DFT results

Compound, Case, Method, Remark, Result
amorphous SiO2 with 4.1 OH per nm², "reaction [C6H4N3]* + HfCl4 → Cl* + [C6H4N3]HfCl3 at a full inhibitor layer of benzotriazole (bound by benzotriazole + OH* → C6H4N3* + H2O; 2.1 per nm²), 1.45 nm² cell, gas at 10 Pa", transition-state theory on r2SCAN+rVV10, not checked against measurements; an unconfirmed saddle; one patch of a glass that a learned potential made; the slab has a lower form; with estimated vibrations, "log10 A (s⁻¹), reaction from the adsorbed state, 250 °C 13.1; log10 of the forward rate constant from the adsorbed state (s⁻¹) at 250 °C -2.3"
OH-terminated amorphous HfO2 (6.7 OH nm⁻²), "reaction HfCl4 → HfCl3* + Cl* at a full inhibitor layer of hexanethiol (bound by HexSH + OH* → C6H13S* + H2O; 4.2 per nm²), less one molecule per cell,, cell footprint 1.19 nm², gas pressure set to 10 Pa", transition-state theory on r2SCAN+rVV10, not checked against measurements; an unconfirmed saddle; one patch of a glass that a learned potential made; with estimated vibrations, "log10 A (s⁻¹), reaction from the adsorbed state, 250 °C 12.3; log10 of the forward rate constant from the adsorbed state (s⁻¹) at 250 °C 1.5"
clean tungsten (110) surface, "reaction Hf(MeCp)2Me(OMe) → Hf(MeCp)2(OMe)* + Me* (Hf(MeCp)2Me(OMe) = methoxo(methyl)bis(methylcyclopentadienyl)hafnium) at a full inhibitor layer of trimethoxy(propyl)silane (bound by Si(nPr)(OMe)3 → SiC5H13O2* + CH2O* + ½ H2; 2.0 per nm²), cell footprint 1.48 nm², gas pressure set to 10 Pa", transition-state theory on r2SCAN+rVV10, "not checked against measurements; an unconfirmed saddle; the inhibitors move aside, over an unknown barrier; with estimated vibrations", "log10 A (s⁻¹), reaction from the adsorbed state, 250 °C 9.7; log10 of the forward rate constant from the adsorbed state (s⁻¹) at 250 °C -8.5"
"Si(110), with one H on each top Si atom", "reaction SiH3Me → SiH2Me* + H* (opening one of the surface's Si-Si bonds; SiH3Me = methylsilane), 1.25 nm² cell, gas at 10 Pa", transition-state theory on r2SCAN+rVV10, this method missed its lab check on sticking probabilities; with estimated vibrations, "log10 A (s⁻¹), reaction from the adsorbed state, 250 °C 11.4; log10 of the forward rate constant from the adsorbed state (s⁻¹) at 250 °C -12.6"
"amorphous Si3N4, surface groups: 4.3 NH2/nm² + 4.3 NH/nm²", "reaction N-H* + Si2Cl6 → N-SiCl3* + SiHCl3, cell footprint 1.16 nm², gas pressure set to 10 Pa", transition-state theory on r2SCAN+rVV10, this method missed its lab check on sticking probabilities; a higher saddle may lie on the way; includes a surface proton's move; its edge-sharing tetrahedra may be unusually reactive; one patch of a glass that a learned potential made; the slab has a lower form; with estimated vibrations, "log10 A (s⁻¹), reaction from the adsorbed state, 250 °C 13.3; log10 of the forward rate constant from the adsorbed state (s⁻¹) at 250 °C 4.6"
pristine TiN(100), "reaction Ru(EtCp)(dmpd) → Ru(EtCp)* + dmpd* (Ru(EtCp)(dmpd) = (2,4-dimethylpentadienyl)(ethylcyclopentadienyl)ruthenium) at a full inhibitor layer of pyridine (bound by pyridine → C5H4N* + ½ H2; 4.5 per nm²), less one molecule per cell,, cell footprint 1.78 nm², gas pressure set to 10 Pa", transition-state theory on r2SCAN+rVV10, "not checked against measurements; a structure isn't fully relaxed; from a constrained structure, not a true saddle; its electronic state is in doubt; with estimated vibrations", "log10 A (s⁻¹), reaction from the adsorbed state, 250 °C 13.6; log10 of the forward rate constant from the adsorbed state (s⁻¹) at 250 °C -55.5"
bare Ru(0001), "reaction [C6H17N2Si]* + MoO2Cl2 → Cl* + [C6H17N2Si]MoO2Cl* at a full inhibitor layer of bis(dimethylamino)dimethylsilane (bound by SiMe2(NMe2)2 → SiC6H17N2* + ½ H2; 1.9 per nm²), 1.57 nm² cell, gas at 10 Pa", transition-state theory on r2SCAN+rVV10, "not checked against measurements; from a constrained structure, not a true saddle; the adsorbed precursor is ionized, so this holds only at about one per cell; with estimated vibrations", "log10 A (s⁻¹), reaction from the adsorbed state, 400 °C 12.3; log10 of the forward rate constant from the adsorbed state (s⁻¹) at 400 °C 5.5"
"hydroxylated monoclinic ZrO2(-111), with 4.5 bridging OH per nm²", "reaction Zr(NMe2)4 → Zr(NMe2)3* + NMe2* (with further changes of bonds; Zr(NMe2)4 = tetrakis(dimethylamido)zirconium), 1.33 nm² cell, gas at 10 Pa", transition-state theory on r2SCAN+rVV10, this method missed its lab check on sticking probabilities; a lower path may exist; includes a rearrangement of the surface; with estimated vibrations, "log10 A (s⁻¹), reaction from the adsorbed state, 250 °C 13.4; log10 of the forward rate constant from the adsorbed state (s⁻¹) at 250 °C -0.2"
clean molybdenum (110) surface, "reaction SiMe3Cl → C3H8ClSi* + H* (by C-H scission; SiMe3Cl = chlorotrimethylsilane), cell footprint 1.12 nm², gas pressure set to 10 Pa", transition-state theory on r2SCAN+rVV10, this method missed its lab check on sticking probabilities; with estimated vibrations, "log10 A (s⁻¹), reaction from the adsorbed state, 250 °C 12.2; log10 of the forward rate constant from the adsorbed state (s⁻¹) at 250 °C 8.1"
OH-terminated amorphous TiO2 (4.1 OH nm⁻²), "reaction O-H* + Hf(NMe2)4 → O-Hf(NMe2)3* + HNMe2 (Hf(NMe2)4 = tetrakis(dimethylamido)hafnium) at a full inhibitor layer of butanethiol (bound by BuSH + OH* → C4H9S* + H2O; 2.7 per nm²), cell footprint 1.46 nm², gas pressure set to 10 Pa", transition-state theory on r2SCAN+rVV10, "not checked against measurements; a lower path may exist; a surface atom is drawn up, over an unknown barrier; from a constrained structure, not a true saddle; one patch of a glass that a learned potential made; the top may be a constrained point on the way into the layer; with estimated vibrations", "log10 A (s⁻¹), reaction from the adsorbed state, 250 °C 13.1; log10 of the forward rate constant from the adsorbed state (s⁻¹) at 250 °C -0.3"
clean copper (111) surface, "reaction Hf(NMe2)4 → C8H23HfN4* + H* (by C-H scission; Hf(NMe2)4 = tetrakis(dimethylamido)hafnium) at a full inhibitor layer of 1-octanethiol (bound by OctSH → C8H17S* + ½ H2; 6.1 per nm²), cell footprint 1.48 nm², gas pressure set to 10 Pa", transition-state theory on r2SCAN+rVV10, "not checked against measurements; a structure isn't fully relaxed; a surface atom is drawn up, over an unknown barrier; from a constrained structure, not a true saddle; its electronic state is in doubt; with estimated vibrations", "log10 A (s⁻¹), reaction from the adsorbed state, 250 °C 9.9; log10 of the forward rate constant from the adsorbed state (s⁻¹) at 250 °C -36.7"
"(0001) surface of wurtzite CoO bearing 5.7 bridging OH groups per square nanometre, representing cobalt native oxide", "reaction [C5H7O2]* + HfCl4 → Cl* + [C5H7O2]HfCl3* at a full inhibitor layer of acetylacetone (enol) (bound by Hacac + OH* → C5H7O2* + H2O; 2.8 per nm²), less one molecule per cell,, cell footprint 1.40 nm², gas pressure set to 10 Pa", transition-state theory on r2SCAN+rVV10, "not checked against measurements; from a constrained structure, not a true saddle; the constraint may raise the top; the top lies beyond the product, and no barrier on the way was located; with estimated vibrations", "log10 A (s⁻¹), reaction from the adsorbed state, 250 °C 13.1"
OH-terminated amorphous Ta2O5 (4.7 OH nm⁻²), "reaction O-H* + HfCpCl3 → O-HfCl3* + CpH (HfCpCl3 = trichloro(cyclopentadienyl)hafnium), cell footprint 1.27 nm², gas pressure set to 10 Pa", transition-state theory on r2SCAN+rVV10, this method missed its lab check on sticking probabilities; includes a surface proton's move; one patch of a glass that a learned potential made; other bonds change too; the slab has a lower form; with estimated vibrations, "log10 A (s⁻¹), reaction from the adsorbed state, 250 °C 12.4; log10 of the forward rate constant from the adsorbed state (s⁻¹) at 250 °C 0.0"
OH-terminated amorphous Al2O3 (7.2 OH nm⁻²), "reaction benzotriazole → C6H4N3* + H* (by N-H scission), cell footprint 1.11 nm², gas pressure set to 10 Pa", transition-state theory on r2SCAN+rVV10, this method missed its lab check on sticking probabilities; a higher saddle may lie on the way; includes a surface proton's move; one patch of a glass that a learned potential made; other bonds change too; the slab has a lower form; with estimated vibrations, "log10 A (s⁻¹), reaction from the adsorbed state, 250 °C 12.3; log10 of the forward rate constant from the adsorbed state (s⁻¹) at 250 °C 7.7"
bare Co(0001), "reaction [C4H9S]* + Ru(EtCp)2 → EtCp* + [C4H9S]Ru(EtCp) (Ru(EtCp)2 = bis(ethylcyclopentadienyl)ruthenium) at a full inhibitor layer of butanethiol (bound by BuSH → C4H9S* + ½ H2; 6.1 per nm²), 1.47 nm² cell, gas at 10 Pa", transition-state theory on r2SCAN+rVV10, "not checked against measurements; a structure isn't fully relaxed; a surface atom is drawn up, over an unknown barrier; an inhibitor lifts off the surface, over an unknown barrier; from a constrained structure, not a true saddle; with estimated vibrations", "log10 A (s⁻¹), reaction from the adsorbed state, 250 °C 13.1; log10 of the forward rate constant from the adsorbed state (s⁻¹) at 250 °C -53.1"
Cu2O(100) with 5.6 bridging OH/nm² (model of native copper oxide), "reaction HfCl4 → HfCl3* + Cl* at a full inhibitor layer of acetylacetone (enol) (bound by Hacac + OH* → C5H7O2* + H2O; 2.8 per nm²), cell footprint 1.43 nm², gas pressure set to 10 Pa", transition-state theory on r2SCAN+rVV10, "not checked against measurements; from a constrained structure, not a true saddle; the top may be a constrained point on the way into the layer; with estimated vibrations", "log10 A (s⁻¹), reaction from the adsorbed state, 250 °C 12.3; log10 of the forward rate constant from the adsorbed state (s⁻¹) at 250 °C 9.8"
clean platinum (111) surface, "reaction Ru(tmm)(CO)3 → C7H5O3Ru* + H* (by C-H scission; Ru(tmm)(CO)3 = tricarbonyl(trimethylenemethane)ruthenium) at a full inhibitor layer of (dimethylamino)trimethylsilane (bound by SiMe3(NMe2) → SiC5H14N* + ½ H2; 1.8 per nm²), cell footprint 1.67 nm², gas pressure set to 10 Pa", transition-state theory on r2SCAN+rVV10, "not checked against measurements; the inhibitors move aside, over an unknown barrier; with estimated vibrations", "log10 A (s⁻¹), reaction from the adsorbed state, 250 °C 11.8; log10 of the forward rate constant from the adsorbed state (s⁻¹) at 250 °C 0.7"
pristine NiAl(110), "reaction aniline → C6H6N* + H* (by C-H scission), cell footprint 0.92 nm², gas pressure set to 10 Pa", transition-state theory on r2SCAN+rVV10, this method missed its lab check on sticking probabilities; with estimated vibrations, "log10 A (s⁻¹), reaction from the adsorbed state, 250 °C 12.6; log10 of the forward rate constant from the adsorbed state (s⁻¹) at 250 °C 2.9"